Computed values

| compound | space group | system | theory | remark | result |
|---|---|---|---|---|---|
| CsCNS(100) | Pnma, #62 | slab thickness = 11.9 Å | PBE0@PBE | - | computed band gap 5.94 eV |
| Zn2SeTe(11-20) | P3m1, #156 | slab thickness = 8.3 Å | GGA-PBE | doubtful: it includes the strain energy of another functional's geometry | γ_surf 0.18 J/m² |
| GeSi3O8 | C2, #5 | Ga-for-Si substitution (GaSi) (site 1 of 2), sublattice concentration 1/6 | optB88-vdW | - | total spin moment per cell 1 μ_B; largest local spin magnetic moment μ_spin 0.181 μ_B |
| 2H-MoS2 | P63/mmc | neutral Mo-on-S antisite, 24-atom cell | HSE | - | computed largest energy gap near the Fermi level 1.096 eV; computed energy separation between the highest filled and lowest empty states 1.096 eV; largest local spin magnetic moment μ_spin 2.126 μ_B |
| Fe5CoNi2(010) | Cmm2, #35 | slab thickness = 7.7 Å | vdW-DF-cx | - | workfunction 4.70 eV |
| Si2GeSn | R3m, #160 | - | HSE | - | computed band gap 0.67 eV |
| B20 MnSi | P213 | (001) surface, 6.8 Å film | GGA-PBE | - | DOS near EF (about ±0.2 eV) 0.596 states/eV per atom; near-EF spin polarization -34.75 %; largest local spin magnetic moment μ_spin 2.797 μ_B |
| CdTe | - | (110)-cut slab, ~12 Å thick, outermost Te replaced by Se | HSE06@PBE | - | computed band gap 1.57 eV |